When the (111) surface plane of Co (cobalt metal) (space group #225) (22.0 Å thick film) is calculated with LDA (VWN), the density of states within about 0.2 eV of the Fermi energy is 1.116 states/eV per atom, the degree of spin polarisation around EF is -69.01 % and the highest spin moment of any atom is 1.702 μ_B.
When TiVSi4 (space group #13) is calculated with MACE-MPA-0 (machine-learned potential), the Voigt–Reuss–Hill shear modulus is 113.3 GPa, the E_VRH is 275.5 GPa, the VRH Poisson's ratio is 0.216, the longitudinal sound velocity vl (polycrystalline) is 8.411 km/s, the polycrystalline shear wave velocity is 5.063 km/s and the θD from elastic constants is 705.0 K.
When the GeSc2Se2Te2 (100) surface (space group #44) (5.6 Å thick film) is calculated with MACE-MPA-0 (machine-learned potential), the surface energy σ is 0.10 J/m2.
When a sheet of PbSnI6 (space group #146) (2L) is calculated with rev-vdW-DF2, the electron affinity (EA) is 5.62 eV.
We ran PBE on Ti2HfSnS8 (space group C222) and found that its E_form is -0.97 eV per atom.
We ran PBEsol on the neutral W vacancy (V_W) in WMoO6 (space group #85) (calculated in a cell of 32 atoms) and found that its total spin magnetic moment of the cell is 2 μ_B and its highest spin moment of any atom is 0.311 μ_B.
We ran PBEsol on AuZn (space group #166) and found that its density of states within about 0.4 eV of the Fermi energy is 0.232 states/eV per atom, its intraband plasma frequency ωp (isotropic average) is 9.477 eV, its bare in-plane plasma frequency ωp,ab is 9.478 eV, its bare c-axis plasma frequency ωp,c is 9.476 eV, its bulk resistivity × MFP, directional mean is 8.183 10⁻¹⁶ Ω m² and its resistivity–mean free path product in the basal plane is 8.194 10⁻¹⁶ Ω m².
We ran WC on neutral Ga on the As site (Ga_As) in CuPt-ordered Ga2PAs (calculated in a cell of 28 atoms) and found that its computed ε(lowest unoccupied) − ε(highest occupied) is 0.000 eV.